When a neutral Si vacancy in hexagonal WSi2 in P6222 (27-atom cell) is calculated with GGA-PBE, the average nearest-neighbor outward relaxation at the defect site is -0.041 Å and the largest displacement magnitude among host-lattice atoms is 0.191 Å.

We ran r²SCAN on a neutral zinc-site vacancy in ecandrewsite (ZnTiO3) (40-atom supercell) and found that its average nearest-neighbor outward relaxation at the defect site is 0.117 Å and its largest displacement magnitude among host-lattice atoms is 0.166 Å.

When neutral phosphorus on the zinc site in ZnGeP2 in P-4m2 (32-atom supercell) is calculated with GGA-PBEsol, the average nearest-neighbor outward relaxation at the defect site is -0.067 Å and the largest displacement magnitude among host-lattice atoms is 0.083 Å.

When a neutral Be vacancy in BeO in P42/mnm (32-atom cell) is calculated with GGA-PBEsol, the average nearest-neighbor outward relaxation at the defect site is 0.142 Å and the largest displacement magnitude among host-lattice atoms is 0.170 Å.